Computed values

With rVV10, we obtain for a 2D sheet of magnesium gallium sulfide (Mg2Ga2S5) (bilayer, 180° twist, S on top of S) an ionization potential of 5.69 eV.
Calculations on a 2D sheet of CrSCl (bilayer, 180° twist, Cl on top of Cl) with r2SCAN+rVV10 (remark: doubtful) yield an ionization potential of 7.01 eV.
With LDA, we obtain for a 2D sheet of SrH2S2 an ionization potential of 5.31 eV.
Calculations on a sheet of SiS2 with r2SCAN+D3(BJ) yield an ionization potential of 6.75 eV.
Calculations on a 2D sheet of ZnPbSeTe (bilayer, 180° twist, Se on top of Te) with HISS (remark: doubtful) yield an ionization potential of 6.07 eV.
Calculations on a 2D sheet of GaTeSiAs with HSE06+D3 (remark: doubtful) yield an ionization potential of 5.85 eV.
With HSE, we obtain for a 2D sheet of GeSb2Se4 (remark: doubtful) an ionization potential of 5.84 eV.
With rev-vdW-DF2, we obtain for a 2D sheet of Sb2S2Te (bilayer, 0° twist, S atop Sb) an ionization potential of 5.98 eV.